formula  method  remark  log10 of the rate per molecule in s⁻¹ at a co-reactant partial pressure of 100 Pa and 200 °C  log10 of the rate per molecule in s⁻¹ at a co-reactant partial pressure of 100 Pa and 300 °C  log10 of the rate per molecule in s⁻¹ at a co-reactant partial pressure of 100 Pa and 400 °C
gas-phase reaction Ta(NEt2)5 + NH3 → Ta(NH2)(NEt2)4 + HNEt2  transition-state theory on PBE0-D3(BJ)  not checked against measurements; the barrier from the reactants' complex may be much higher  -2.4  -1.7  -1.1